Simulation summary

Task: estimate the HSE06 ΔSCF on r2SCAN+rVV10 geometries result for a surface Hf atom (bonded to 4 O and 2 F, and to O of the adsorbate; 0.9 Å below the adsorbate-free surface's top heavy atom) beside intact adsorbed hexafluoroacetylacetone (enol) on fluorinated m-HfO2(001) with 7.6 bridging F/nm² (coverage 0.95 per nm²) (remark: its lab check passed, but had no case like this; one of several forms of this termination; the surface is metastable, as it has a lower form; at best metastable, as a reacted form is lower; less sure for a transition metal in a compound).
Answer: Hf 4f7/2 core-level shift with respect to the substrate line -0.08 eV